Calculated properties

Within SevenNet-l3i5 (machine-learned potential), ZnHgO2 (space group Cmmm, No. 65) is found to have a formation enthalpy of -0.78 eV/atom.
WMo2O9 (space group P-3m1, No. 164) was studied in PBEsol, where its formation enthalpy equals -1.99 eV/atom.
ScBiSe2Te (space group R3m, No. 160) was studied in optB88-vdW, where its formation enthalpy equals -0.92 eV/atom.
Within PBEsol, Ga2NAs (space group P3m1, No. 156) is found to have a formation enthalpy of -0.11 eV/atom.
Within LDA, InGaAl2O6 (space group Cm) is found to have a formation enthalpy of -2.60 eV/atom.
chalcopyrite AlAgS2 was studied in LDA, where its formation enthalpy equals -0.88 eV/atom.
Sn2TeSe3 (space group C2/m, No. 12) was studied in PBE+D3(BJ), where its formation enthalpy equals -0.29 eV/atom.
Within PBEsol, Al4CuRh (space group I422, No. 97) is found to have a formation enthalpy of -0.44 eV/atom.
Re2Zr (space group P63/mmc, No. 194) was studied in AM05 (remark: doubtful: it includes the strain energy of another functional's geometry), where its formation enthalpy equals -0.34 eV/atom.
SnGe2SiO8 (space group Pmmm, No. 47) was studied in MACE-MPA-0+D3(BJ) (machine-learned potential), where its formation enthalpy equals -2.03 eV/atom.
TaNbCTe (space group Imm2) was studied in PBE, where its formation enthalpy equals 0.00 eV/atom.
TiSiO4 (space group C2, No. 5) was studied in LAK (remark: doubtful: it includes the strain energy of another functional's geometry), where its formation enthalpy equals -3.14 eV/atom.